DFT results

r2SCAN+rVV10 gives a (101)-oriented surface of Ba₈As₅Se (space group I4̄, No. 82) (As termination above Ba and Se and, on the other side, Ba termination above As, 2 Ba, As, Ba, As, Ba and As) a mean specific surface energy of 0.75 J/m2 and an azimuthally averaged mean surface stress (tensile > 0) of -0.3 N/m.
r2SCAN meta-GGA gives a (101)-oriented surface of ZnNi₂O₄ (space group I4₁/a, No. 88) (Ni termination above Zn and, on the other side, Zn termination above 2 O) a mean specific surface energy of 1.60 J/m2 and an azimuthally averaged mean surface stress (tensile > 0) of -0.8 N/m.
r2SCAN meta-GGA gives a (110)-oriented surface of Nb₄FeP (space group P4/mcc, No. 124) (2 Nb termination above Nb and, on the other side, Nb termination above FeP) a mean specific surface energy of 2.55 J/m2 and an azimuthally averaged mean surface stress (tensile > 0) of 0.9 N/m.
r2SCAN meta-GGA gives the (001) surface of TiNb5C4 (space group C2/m) (ending in Nb over Nb and C and, on the other side, ending in Nb over C and Nb) a mean specific surface energy of 2.89 J/m2 and an azimuthally averaged mean surface stress (tensile > 0) of 1.3 N/m.
r2SCAN meta-GGA gives a (101)-oriented surface of NdCoGe₃ (space group I4mm, No. 107) (half a layer of Nd termination above Ge) a mean specific surface energy of 1.18 J/m2 and an azimuthally averaged mean surface stress (tensile > 0) of 1.8 N/m.
r2SCAN meta-GGA predicts that a (010)-oriented surface of MnV₃(PO₄)₄ (space group Pm, No. 6) (2 O termination above V₂P₂O₄ and, on the other side, 2 O termination above MnVP₂O₄) has a mean specific surface energy of 0.45 J/m2 and an azimuthally averaged mean surface stress (tensile > 0) of -0.3 N/m.
r2SCAN meta-GGA predicts that a (111)-oriented surface of B2 LaHg (La termination above Hg and, on the other side, Hg termination above La) has a mean specific surface energy of 0.88 J/m2 and an azimuthally averaged mean surface stress (tensile > 0) of 0.9 N/m.
r2SCAN meta-GGA predicts that a (110)-oriented surface of Mo₄CrSi₃ (space group I4/mcm, No. 140) (2 Si termination above 2 Mo and, on the other side, 2 Mo termination above Si) has a mean specific surface energy of 2.50 J/m2 and an azimuthally averaged mean surface stress (tensile > 0) of 3.3 N/m.
r2SCAN meta-GGA gives a (010)-oriented surface of MoRu₃ (space group Pmmn, No. 59) (2 Ru termination above MoRu and, on the other side, MoRu termination above 2 Ru) a mean specific surface energy of 3.22 J/m2 and an azimuthally averaged mean surface stress (tensile > 0) of 2.8 N/m.
r2SCAN meta-GGA predicts that a (0001)-oriented surface of chromium diboride (space group P6₃/mmc, No. 194) (Cr termination above 2 B and, on the other side, B termination above B) has a mean specific surface energy of 3.82 J/m2 and an azimuthally averaged mean surface stress (tensile > 0) of -1.7 N/m.
r2SCAN+rVV10 predicts that a (0001)-oriented surface of Sb₈Te₉ (space group R3̄m, No. 166) (Sb termination above Sb and, on the other side, Te termination above Sb, Te, Sb, Te, Te, Sb, Te, Sb, Te and Te) has a mean specific surface energy of 0.21 J/m2 and an azimuthally averaged mean surface stress (tensile > 0) of 0.7 N/m.
r2SCAN meta-GGA gives a (110)-oriented surface of ScMn₄Al₈ (space group I4/mmm, No. 139) (2 Mn termination above 2 Al and, on the other side, 2 Al termination above 2 Al and ScMn₂) a mean specific surface energy of 1.82 J/m2 and an azimuthally averaged mean surface stress (tensile > 0) of 0.9 N/m.
r2SCAN+rVV10 gives a (0001)-oriented surface of Mn₃Cr₂Te₈ (space group P3̄m1, No. 164) (3 Te termination above Te and, on the other side, Cr termination above 3 Te) a mean specific surface energy of 0.47 J/m2 and an azimuthally averaged mean surface stress (tensile > 0) of 0.5 N/m.
r2SCAN meta-GGA predicts that the (100) surface of NbCoB2 (space group Pnma) (ending in 2 Co over Nb and, on the other side, ending in Nb over B) has a mean specific surface energy of 3.20 J/m2 and an azimuthally averaged mean surface stress (tensile > 0) of 2.6 N/m.
r2SCAN meta-GGA predicts that the (100) surface of Sc3InO (space group Pm-3m) (ending in Sc2O over ScIn and, on the other side, ending in ScIn over Sc2O) has a mean specific surface energy of 1.24 J/m2 and an azimuthally averaged mean surface stress (tensile > 0) of 2.2 N/m.
r2SCAN meta-GGA predicts that the (10-11) surface of Ba3CaPdO6 (space group R-3c) (ending in O over BaCa and, on the other side, ending in Ba over O) has a mean specific surface energy of 1.13 J/m2, an ESS − EV (filled surface states) of 0.44 eV, a depth of empty surface states below the conduction band minimum of 0.92 eV and an azimuthally averaged mean surface stress (tensile > 0) of 0.5 N/m.
r2SCAN meta-GGA gives a (101̄1)-oriented surface of Cr₅Al₈ (space group R3m, No. 160) (Al termination above 2 Al and, on the other side, Al termination above 2 Cr) a mean specific surface energy of 1.45 J/m2 and an azimuthally averaged mean surface stress (tensile > 0) of 1.2 N/m.
r2SCAN meta-GGA predicts that a (111)-oriented surface of Sr₂Pd₂Al (space group Fdd2, No. 43) (half a layer of SrPd termination above Sr) has a mean specific surface energy of 0.81 J/m2 and an azimuthally averaged mean surface stress (tensile > 0) of 0.8 N/m.
r2SCAN meta-GGA predicts that a (101)-oriented surface of Co₅Sn₇ (space group I4mm, No. 107) (2 Sn termination above Co) has a mean specific surface energy of 0.94 J/m2 and an azimuthally averaged mean surface stress (tensile > 0) of 0.6 N/m.
r2SCAN meta-GGA gives a (103)-oriented surface of Ruddlesden–Popper Sr₄V₃O₁₀ (VO termination above SrO and, on the other side, SrO termination above O) a mean specific surface energy of 1.44 J/m2 and an azimuthally averaged mean surface stress (tensile > 0) of 0.9 N/m.
r2SCAN meta-GGA gives the (001) surface of Sc3Cu4Ge4 (space group Immm) (ending in half a plane of Sc over 2 Cu and, on the other side, ending in half a plane of Sc over ScGe2) a mean specific surface energy of 1.58 J/m2 and an azimuthally averaged mean surface stress (tensile > 0) of 0.8 N/m.
r2SCAN meta-GGA gives a (001)-oriented surface of Sr₂Pt₃AuGa₄ (space group P4̄m2, No. 115) (Sr termination above Pt and, on the other side, Ga termination above PtAu) a mean specific surface energy of 1.03 J/m2 and an azimuthally averaged mean surface stress (tensile > 0) of 1.1 N/m.
r2SCAN meta-GGA predicts that a (100)-oriented surface of spinel Yb₂MnS₄ (half a layer of Mn termination above Yb₂S₄) has a mean specific surface energy of 0.61 J/m2 and an azimuthally averaged mean surface stress (tensile > 0) of 1.6 N/m.
r2SCAN meta-GGA gives the (111) surface of Co2HfAl (space group Fm-3m) (ending in Hf over Co and, on the other side, ending in Co over Al) a mean specific surface energy of 2.71 J/m2 and an azimuthally averaged mean surface stress (tensile > 0) of 3.2 N/m.
r2SCAN meta-GGA predicts that a (100)-oriented surface of La₂CuAuAl₆ (space group P4mm, No. 99) (LaCuAl₃ termination above LaAuAl₃ and, on the other side, LaAuAl₃ termination above LaCuAl₃) has a mean specific surface energy of 1.33 J/m2 and an azimuthally averaged mean surface stress (tensile > 0) of 1.6 N/m.
r2SCAN meta-GGA gives the (101) surface of Ba2NiO4 (space group I4/mmm) (ending in half a plane of Ba over O) a mean specific surface energy of 0.99 J/m2 and an azimuthally averaged mean surface stress (tensile > 0) of 0.9 N/m.
r2SCAN meta-GGA predicts that a (001)-oriented surface of TiCuGa₂ (space group P4/mmm, No. 123) (TiCu termination above 2 Ga and, on the other side, 2 Ga termination above TiCu) has a mean specific surface energy of 2.13 J/m2 and an azimuthally averaged mean surface stress (tensile > 0) of 1.9 N/m.
r2SCAN meta-GGA gives a (101̄0)-oriented surface of LaIr₅ (space group P6/mmm, No. 191) (Ir termination above 2 Ir and, on the other side, LaIr termination above Ir) a mean specific surface energy of 1.73 J/m2 and an azimuthally averaged mean surface stress (tensile > 0) of 3.2 N/m.
r2SCAN meta-GGA gives a (110)-oriented surface of GaSi₆₄ (space group P4̄3m, No. 215) (half a layer of Si termination above GaSi₁₆ and, on the other side, half a layer of Si termination above 16 Si and 16 Si) a mean specific surface energy of 1.57 J/m2 and an azimuthally averaged mean surface stress (tensile > 0) of 0.6 N/m.
r2SCAN meta-GGA gives a (100)-oriented surface of ScNi₂In (space group Fm3̄m, No. 225) (2 Ni termination above ScIn and, on the other side, ScIn termination above 2 Ni) a mean specific surface energy of 1.89 J/m2 and an azimuthally averaged mean surface stress (tensile > 0) of 1.7 N/m.
r2SCAN meta-GGA gives the (0001) surface of LiDySn (space group P63mc) (ending in 3 Li over Sn and, on the other side, ending in 4 Dy over Li) a mean specific surface energy of 1.44 J/m2 and an azimuthally averaged mean surface stress (tensile > 0) of 0.7 N/m.
r2SCAN meta-GGA predicts that a (010)-oriented surface of Ti₃GaN (space group Cmcm, No. 63) (2 Ga termination above 2 Ti and, on the other side, 2 Ti termination above Ti) has a mean specific surface energy of 2.42 J/m2 and an azimuthally averaged mean surface stress (tensile > 0) of 1.8 N/m.